| Compound | Case | Functional | Remark | Result |
|---|---|---|---|---|
| adsorbate-free Cu(111) | one impact of a neutral 50 eV Ar atom, polar angle of incidence 75°, impact parameters of 1.76 Å and 1.16 Å with respect to two first-layer Cu atoms, surface temperature 0 K, depth counted downward from the top host atom | r²SCAN molecular dynamics | one trajectory, not a mean | depth of the projectile (at 26 fs) -2.84 Å; depth of the projectile (at 30.1 fs) -2.67 Å; depth of the projectile (at 59.8 fs) -1.74 Å; depth of the projectile (at 67.6 fs) -1.67 Å; depth of the projectile (at 85.8 fs) -2.01 Å; depth of the projectile (at 115.8 fs) -3.00 Å |
| bare Mo(110) | one impact of a neutral 50 eV Ar atom, incident along the normal, on a line that passes 0.87 Å from Mo at the top and 0.84 Å from Mo 2.1 Å below the top, slab at 0 K, depths below the host's highest atom, negative above it | r²SCAN molecular dynamics | one trajectory, not a mean | depth of the projectile (at 24.2 fs) -0.84 Å; depth of the projectile (at 30.9 fs) -0.57 Å; depth of the projectile (at 55.4 fs) -1.22 Å; depth of the projectile (at 66.4 fs) -1.86 Å; depth of the projectile (at 77 fs) -2.49 Å; depth of the projectile (at 98 fs) -3.75 Å |
| Cl-dosed clean W(110), 7.1 Cl atoms/nm² | one impact of a neutral 25 eV Ar atom, incident along the normal, aimed at a point 0.1 Å from the highest atom, which is Cl, on a line that passes 0.08 Å from Cl 1.9 Å above the top and 1.30 Å from W 0.1 Å below the top, slab at 0 K, depths below the host's highest atom, negative above it | r²SCAN molecular dynamics | one trajectory, not a mean | depth of the projectile (at 1.2 fs) -5.61 Å; depth of the projectile (at 7.1 fs) -4.96 Å; depth of the projectile (at 13.1 fs) -4.31 Å; depth of the projectile (at 19.4 fs) -3.67 Å; depth of the projectile (at 24.2 fs) -3.31 Å; depth of the projectile (at 36 fs) -3.01 Å |
| Si(100)-(2×1):Cl with one Cl per dimer Si atom | one impact of a neutral 25 eV Kr atom, normal incidence at 0 K, aimed 0.1 Å off the highest Si, the path missing an Cl 1.9 Å above the top by 0.75 Å and a top-level Si by 0.10 Å, z measured downward from the host's highest atom, negative above it | r²SCAN molecular dynamics | one trajectory, not a mean | depth of the projectile (at 56.4 fs) -2.46 Å; depth of the projectile (at 73.4 fs) -1.91 Å; depth of the projectile (at 122.7 fs) -0.72 Å; depth of the projectile (at 248.4 fs) -1.14 Å; depth of the projectile (at 371.4 fs) -2.86 Å; depth of the projectile (at 449.4 fs) -4.09 Å |